Calculations on an O atom (bonded to 3 In; to 4 In without the defect; 3.72 Å from the defect) at interstitial H (charge -1; as H on metal; nearest metals In at 1.8 Å, In at 2.3 Å, In at 2.4 Å, In at 3.6 Å and In at 3.7 Å) in amorphous InZnO_x (In/Zn = 5/1) with DFT-r2SCAN (remark: such values missed their lab check; a learned potential made the glass; usually not the lowest form at this charge; includes a lasting rearrangement of the glass) yield a C_Q(¹⁷O) of 3.77 MHz and an electric field gradient asymmetry parameter of 0.59.

With DFT-r2SCAN, we obtain for an O atom (bonded to 3 Ga and 1 Zn; to 2 Ga and 2 Zn without the defect; 3.39 Å from the defect) at interstitial H (charge +1; as a hydroxyl; nearest metals Ga at 2.4 Å, Ga at 2.4 Å, Ga at 2.5 Å, Ga at 2.9 Å and Zn at 3.1 Å) in amorphous GaZnO_x (Ga/Zn = 5/1) (remark: such values missed their lab check; a learned potential made the glass) a C_Q(¹⁷O) of -3.48 MHz and an electric field gradient asymmetry parameter of 0.29.

Calculations on an O atom (bonded to 1 In and 3 Zn; 2.68 Å from the defect) at an O vacancy with one H 2.7 Å away (charge -1; as H on metal; the missing O was bonded to 1 In, 1 Ga and 1 Zn; the metals nearest to the vacant site are In at 1.3 Å, Ga at 1.6 Å, Zn at 2.7 Å, In at 3.1 Å and Ga at 3.4 Å) in non-crystalline InGaZnO4 formed by cooling at 270 kelvin per picosecond with LAK on r²SCAN geometries (remark: such values missed their lab check; a learned potential made the glass; metals trap two of the electrons, and in HSE06 such forms are almost never as stable as charge +1) yield a C_Q(¹⁷O) of -1.52 MHz.

Calculations on an O atom (bonded to 2 In and 2 Ga; 3.41 Å from the defect) at an O vacancy holding one H (charge +1; as H on metal; the missing O was bonded to 2 In and 2 Ga; nearest metals In at 1.9 Å, Ga at 2.0 Å, In at 2.1 Å, Ga at 2.9 Å and Ga at 3.6 Å) in amorphous InGaO_x (In/Ga = 2/1) with HSE06 on r²SCAN geometries (remark: such values missed their lab check; a learned potential made the glass; includes a lasting rearrangement of the glass) yield a C_Q(¹⁷O) of -3.23 MHz.

Calculations on an O atom (bonded to 4 In at 2.08 to 2.40 Å) in amorphous InZnO_x (In/Zn = 2/1) (defect-free, quenched sample 3) with DFT-r2SCAN (remark: such values missed their lab check; a learned potential made the glass) yield a C_Q(¹⁷O) of 2.11 MHz and an electric field gradient asymmetry parameter of 0.52.

With LAK on r²SCAN geometries, we obtain for an O atom (bonded to 3 In and 1 Ga; 3.66 Å from the defect) at an O vacancy holding two H (charge 0; as two H on metals; the missing O was bonded to 3 Ga; nearest metals Ga at 1.9 Å, Ga at 2.3 Å, Ga at 2.4 Å, Ga at 2.9 Å and Ga at 3.0 Å) in amorphous InGaO_x (In/Ga = 1/2) (remark: such values missed their lab check; a learned potential made the glass) a C_Q(¹⁷O) of 1.52 MHz.

Calculations on an O atom (bonded to 2 In, 1 Ga and 1 Zn at 1.88 to 2.26 Å) in amorphous indium gallium zinc oxide with an atomic ratio of In:Ga:Zn = 2:1:3 (defect-free, quenched sample 5) with DFT-r2SCAN (remark: such values missed their lab check; a learned potential made the glass; the sign means little, as η is near 1) yield a C_Q(¹⁷O) of -1.86 MHz and an electric field gradient asymmetry parameter of 0.98.

With HSE06 on r²SCAN geometries, we obtain for an O atom (bonded to 1 In and 2 Ga at 1.84 to 2.18 Å) in amorphous InGaO_x (In/Ga = 1/5) (defect-free, quenched sample 3) (remark: such values missed their lab check; a learned potential made the glass) a C_Q(¹⁷O) of -5.71 MHz.

Calculations on an O atom (bonded to 3 Ga; 1.86 Å from the defect) at interstitial H (charge -1; as a hydroxyl; nearest metals Ga at 2.5 Å, Ga at 2.5 Å, Ga at 2.7 Å, Ga at 2.9 Å and Ga at 3.1 Å) in a-Ga2O3 with HSE06 on r²SCAN geometries (remark: such values missed their lab check; a learned potential made the glass; metals trap two of the electrons; the sign means little, as η is near 1) yield a C_Q(¹⁷O) of 2.39 MHz.

With DFT-r2SCAN, we obtain for an O atom (bonded to 2 In, 1 Ga and 1 Zn; 2.79 Å from the defect) at interstitial H (charge -1; as H on metal; nearest metals Zn at 1.8 Å, In at 1.8 Å, In at 2.7 Å, Zn at 3.3 Å and Zn at 3.3 Å) in amorphous indium gallium zinc oxide with an atomic ratio of In:Ga:Zn = 3:2:1 (remark: such values missed their lab check; a learned potential made the glass; usually not the lowest form at this charge) a C_Q(¹⁷O) of 1.48 MHz and an electric field gradient asymmetry parameter of 0.53.

Calculations on an O atom (bonded to 4 Zn; 3.46 Å from the defect) at interstitial H (charge -1; as a hydroxyl; nearest metals Zn at 2.2 Å, Zn at 2.3 Å, Zn at 2.3 Å, Zn at 2.4 Å and Zn at 2.5 Å) in amorphous Ga-Zn oxide (Ga:Zn = 1:5) with HSE06 on r²SCAN geometries (remark: such values missed their lab check; a learned potential made the glass; it may ionize in a larger cell; metals trap two of the electrons, and in HSE06 such forms are almost never as stable as charge +1) yield a C_Q(¹⁷O) of 4.17 MHz.

With LAK on r²SCAN geometries, we obtain for an O atom (neighbours Ga at 1.83 Å (which has 4 O), Ga at 1.89 Å (4 O), Zn at 2.18 Å (5 O), In at 2.50 Å (6 O); 3.86 Å from the defect) at an O vacancy (charge +2; the missing O was bonded to 3 Ga; nearest metals Ga at 1.9 Å, Ga at 2.1 Å, Ga at 2.4 Å, Ga at 3.3 Å and Ga at 3.3 Å) in amorphous indium gallium zinc oxide with an atomic ratio of In:Ga:Zn = 1:3:2 (remark: such values missed their lab check; a learned potential made the glass; includes a lasting rearrangement of the glass) a C_Q(¹⁷O) of 2.78 MHz and an electric field gradient asymmetry parameter of 0.38.

With LAK on r²SCAN geometries, we obtain for an O atom (bonded to 1 In, 2 Ga and 1 Zn; 3.20 Å from the defect) at interstitial H (charge +1; as a hydroxyl; nearest metals Zn at 2.2 Å, Zn at 2.6 Å, Ga at 2.7 Å, Ga at 2.8 Å and In at 2.9 Å) in amorphous In-Ga-Zn oxide (In:Ga:Zn = 1:2:1) (remark: such values missed their lab check; a learned potential made the glass) a C_Q(¹⁷O) of -1.93 MHz.

Calculations on an O atom (bonded to 3 Ga; 3.84 Å from the defect) at interstitial H (charge -1; as a hydroxyl; nearest metals Ga at 2.3 Å, Ga at 2.3 Å, Ga at 2.7 Å, In at 2.8 Å and In at 2.9 Å) in amorphous indium gallium zinc oxide with an atomic ratio of In:Ga:Zn = 2:3:1 with DFT-r2SCAN (remark: such values missed their lab check; a learned potential made the glass; metals trap two of the electrons, and in HSE06 such forms are almost never as stable as charge +1) yield a C_Q(¹⁷O) of 5.66 MHz and an electric field gradient asymmetry parameter of 0.49.

With HSE06 on r²SCAN geometries, we obtain for an O atom (bonded to 3 Ga at 1.81 to 1.95 Å) in amorphous GaZnO_x (Ga/Zn = 2/1) (defect-free, quenched sample 3) (remark: such values missed their lab check; a learned potential made the glass) a C_Q(¹⁷O) of 4.20 MHz.

Calculations on an O atom (bonded to 2 In, 1 Ga and 1 Zn; 3.29 Å from the defect) at an O vacancy holding one H (charge +1; as H on metal; the missing O was bonded to 3 In and 1 Ga; nearest metals Ga at 1.8 Å, In at 2.2 Å, In at 2.5 Å, In at 2.8 Å and In at 3.6 Å) in amorphous In-Ga-Zn oxide (In:Ga:Zn = 10:1:1) with LAK on r²SCAN geometries (remark: such values missed their lab check; a learned potential made the glass; the structure isn't a minimum in HSE06) yield a C_Q(¹⁷O) of 1.61 MHz.

Calculations on an O atom (bonded to 4 In; 2.83 Å from the defect) at an O vacancy holding one H (charge +1; as H on metal; the missing O was bonded to 4 In; nearest metals In at 1.9 Å, In at 2.3 Å, In at 2.6 Å, In at 2.8 Å and In at 3.3 Å) in amorphous InGaO_x (In/Ga = 3/1) with DFT-r2SCAN (remark: such values missed their lab check; a learned potential made the glass; the sign means little, as η is near 1) yield a C_Q(¹⁷O) of 3.41 MHz and an electric field gradient asymmetry parameter of 0.96.

With DFT-r2SCAN, we obtain for an O atom (bonded to 1 In and 3 Zn; 2.96 Å from the defect) at interstitial H (charge -1; as H on metal; nearest metals Zn at 1.6 Å, Zn at 1.9 Å, In at 2.2 Å, Zn at 3.0 Å and Zn at 3.1 Å) in amorphous In-Zn oxide (In:Zn = 1:3) (remark: such values missed their lab check; a learned potential made the glass; usually not the lowest form at this charge) a C_Q(¹⁷O) of -4.00 MHz and an electric field gradient asymmetry parameter of 0.52.

Calculations on an O atom (bonded to 2 Ga and 1 Zn; 2.85 Å from the defect) at an O vacancy with one H 3.1 Å away (charge -1; as H on metal; the missing O was bonded to 3 Ga; the metals nearest to the vacant site are Ga at 1.6 Å, Ga at 2.3 Å, Ga at 2.6 Å, Ga at 3.0 Å and Zn at 3.2 Å) in amorphous indium gallium zinc oxide with an atomic ratio of In:Ga:Zn = 1:4:1 with HSE06 on r²SCAN geometries (remark: such values missed their lab check; a learned potential made the glass; it may ionize in a larger cell; metals trap two of the electrons, and in HSE06 such forms are almost never as stable as charge +1; includes a lasting rearrangement of the glass) yield a C_Q(¹⁷O) of 6.03 MHz.

Calculations on an O atom (bonded to 4 In; 3.61 Å from the defect) at an O vacancy holding one H (charge -1; as H on metal; the missing O was bonded to 4 In; nearest metals In at 1.6 Å, In at 2.0 Å, In at 2.3 Å, In at 2.7 Å and In at 3.8 Å) in amorphous In-Ga-Zn oxide (In:Ga:Zn = 4:1:1) with HSE06 on r²SCAN geometries (remark: such values missed their lab check; a learned potential made the glass; it may ionize in a larger cell; metals trap two of the electrons, and in HSE06 such forms are almost never as stable as charge +1) yield a C_Q(¹⁷O) of -2.96 MHz.

Calculations on an O atom (bonded to 2 In and 1 Zn at 1.96 to 2.14 Å) in amorphous InZnO_x (In/Zn = 1/2) (defect-free, quenched sample 4) with DFT-r2SCAN (remark: such values missed their lab check; a learned potential made the glass) yield a C_Q(¹⁷O) of 5.29 MHz and an electric field gradient asymmetry parameter of 0.45.

Calculations on an O atom (bonded to 2 In and 2 Zn; 2.41 Å from the defect) at interstitial H (charge -1; as a hydroxyl; nearest metals Zn at 2.4 Å, Zn at 2.7 Å, In at 2.7 Å, In at 2.9 Å and In at 2.9 Å) in amorphous In-Ga-Zn oxide (In:Ga:Zn = 3:1:1) with DFT-r2SCAN (remark: such values missed their lab check; a learned potential made the glass; metals trap two of the electrons, and in HSE06 such forms are almost never as stable as charge +1; includes a lasting rearrangement of the glass) yield a C_Q(¹⁷O) of 2.59 MHz and an electric field gradient asymmetry parameter of 0.79.

Calculations on an O atom (bonded to 1 In and 2 Zn; 3.74 Å from the defect) at interstitial H (charge +1; as a hydroxyl; nearest metals Zn at 2.4 Å, Zn at 2.5 Å, Zn at 2.5 Å, Zn at 2.6 Å and In at 2.7 Å) in amorphous InZnO_x (In/Zn = 1/5) with LAK on r²SCAN geometries (remark: such values missed their lab check; a learned potential made the glass) yield a C_Q(¹⁷O) of 4.78 MHz.

Calculations on an O atom (bonded to 2 Ga and 1 Zn; 2.76 Å from the defect) at interstitial H (charge -1; as a hydroxyl; nearest metals Ga at 2.4 Å, Ga at 2.6 Å, Zn at 2.6 Å, Zn at 2.8 Å and Zn at 3.0 Å) in amorphous GaZnO_x (Ga/Zn = 1/2) with HSE06 on r²SCAN geometries (remark: such values missed their lab check; a learned potential made the glass; metals trap two of the electrons, and in HSE06 such forms are almost never as stable as charge +1) yield a C_Q(¹⁷O) of 5.17 MHz.